Calculated properties

Ru2FeAl in Fm-3m, No. 225, (110)-plane biaxial strain: +1.6%, cell clamped out of plane / r²SCAN (remark: not the ground state) / mean in-plane stress, positive in tension 8.189 GPa
HfTiGe2O8 in Imm2, No. 44, (001)-plane biaxial strain: +1.5%, cell clamped out of plane / r²SCAN / mean in-plane stress, positive in tension 6.711 GPa